1. IrCl(CO)3* + H* -> Ir(CO)3* + HCl* on Ir (111): r2SCAN+rVV10//rev-vdW-DF2 (remark: the same calculation in rev-vdW-DF2 missed its lab check) activation barrier with respect to the separately adsorbed reactants 1.29 eV
2. conversion of adsorbed WO2Cl2 and adsorbed SiI3 into adsorbed WO2Cl and adsorbed SiClI3 on Si-terminated tetragonal WSi2(112): RPBE//rev-vdW-DF2 (remark: only an estimate, as no saddle converged; further bonds break past the saddle) activation barrier with respect to the separately adsorbed reactants 1.53 eV
3. cyclo[CCHCH(O)CHCH]_ad + O_ad → cyclo[CCCH(O)CHCH]_ad + OH_ad on the (321) surface of Mo: rev-vdW-DF2 (remark: this method missed its lab check) activation barrier with respect to the separately adsorbed reactants 1.56 eV
4. reaction Ru(acac)2(CO)2* + O* → Ru(acac)(CO)2* + CH3C(O)2CHC(CH3)O* on Ru(0001), acac: acetylacetonate: optB88-vdW//rev-vdW-DF2 (remark: the same calculation in rev-vdW-DF2 missed its lab check; only an estimate, as no saddle converged) activation barrier with respect to the separately adsorbed reactants 1.02 eV
5. reaction Rh(cod)(Cp)* + O* → Rh(cyclo[CH2CH2CHCHCH2CHCHCH])(Cp)* + OH* on Rh(111), cod: 1,5-cyclooctadiene: optB88-vdW//rev-vdW-DF2 (remark: the same calculation in rev-vdW-DF2 missed its lab check; DFT didn't follow the whole path) activation barrier with respect to the separately adsorbed reactants 1.36 eV
6. reaction of adsorbed RhF6 with adsorbed SiH3 to form adsorbed RhF5 and SiH3F on silicon-terminated RhSi(011) (MnP-type structure with b < a < c): RPBE//rev-vdW-DF2 (remark: only an estimate, as no saddle converged) activation barrier with respect to the separately adsorbed reactants 0.56 eV
7. conversion of Al(N(CH3)2)2* and CoCl2* into Al(N(CH3)2)2Cl* and CoCl* on aluminum/cobalt-terminated CoAl(110): optB88-vdW//rev-vdW-DF2 (remark: the same calculation in rev-vdW-DF2 missed its lab check; a lower minimum lies just before the saddle) activation barrier with respect to the separately adsorbed reactants 0.42 eV
8. the reaction Mo(N(CH3)2)2* + H* → Mo(N(CH3)2)* + HN(CH3)2* on Si-terminated Mo5Si3(110): optB88-vdW//rev-vdW-DF2 (remark: the same calculation in rev-vdW-DF2 missed its lab check; the saddle is only one stage's, and another may be higher; DFT didn't follow the whole path) activation barrier with respect to the separately adsorbed reactants 1.05 eV
9. reaction Ni(Cp)* + H* → Ni* + CpH* on Si-terminated NiSi2(111): r2SCAN+rVV10//rev-vdW-DF2 (remark: the same calculation in rev-vdW-DF2 missed its lab check; the saddle is only one stage's, and another may be higher; DFT didn't follow the whole path) activation barrier with respect to the separately adsorbed reactants 1.55 eV
10. the reaction NbI5* + Si* → NbI4* + SiI* on Si-terminated NbSi2(10-12): r2SCAN+rVV10//rev-vdW-DF2 (remark: the same calculation in rev-vdW-DF2 missed its lab check; only an estimate, as no saddle converged) activation barrier with respect to the separately adsorbed reactants 0.66 eV
11. Ru(C2H5)Cl3* + H* -> RuCl3* + C2H6* step on the Al-terminated RuAl(100) slab: optB88-vdW//rev-vdW-DF2 (remark: the same calculation in rev-vdW-DF2 missed its lab check; a lower minimum lies just before the saddle) activation barrier with respect to the separately adsorbed reactants 0.62 eV
12. the reaction Hf(N(CH3)2)(NH2)* + H* → Hf(NH2)* + HN(CH3)2* on Hf/N-terminated HfN(100): optB88-vdW//rev-vdW-DF2 (remark: the same calculation in rev-vdW-DF2 missed its lab check; the program warned about an electronic state; the saddle is only one stage's, and another may be higher; DFT didn't follow the whole path) activation barrier with respect to the separately adsorbed reactants 2.72 eV
13. CH2CH* + O* -> CH2C* + OH* on Ni (111): RPBE//rev-vdW-DF2 activation barrier with respect to the separately adsorbed reactants 1.09 eV
14. *Al(CH3)2ClI + *TaI4 → *Ta(CH3)I4 + *Al(CH3)ClI on Al-terminated Al3Ta(110): optB88-vdW//rev-vdW-DF2 (remark: the same calculation in rev-vdW-DF2 missed its lab check; only an estimate, as no saddle converged) activation barrier with respect to the separately adsorbed reactants 2.01 eV
15. reaction Ti(N(CH3)2)2Cl* + AlH(CH3)2Cl* → TiH(N(CH3)2)2Cl* + Al(CH3)2Cl* on Al-terminated γ-TiAl(110): rev-vdW-DF2 (remark: this method missed its lab check; a bond is so stretched that an adsorbate may be little more than its pieces; the barrier may be far too high, as the path may not begin at the reactant's lowest pose) activation barrier with respect to the separately adsorbed reactants 0.84 eV
16. reaction MoCl2* + H* → MoCl* + HCl* on Mo/Si-terminated tetragonal MoSi2(110): RPBE//rev-vdW-DF2 activation barrier with respect to the separately adsorbed reactants 1.52 eV